Task: estimate the DFT-r2SCAN result for a Zn atom (bonded to 3 O; to 4 O without the defect; 2.58 Å from the defect) at an O vacancy (charge 0; the missing O was bonded to 1 In, 1 Ga and 2 Zn; nearest metals Ga at 1.7 Å, In at 1.8 Å, Zn at 2.5 Å, Zn at 2.6 Å and Ga at 3.4 Å) in amorphous InGaZnO4 quenched at 270 K/ps (remark: such values missed their lab check; a learned potential made the glass).
Answer: ⁶⁷Zn NMR quadrupolar coupling parameter C_Q 58.1 MHz and EFG tensor asymmetry 0.26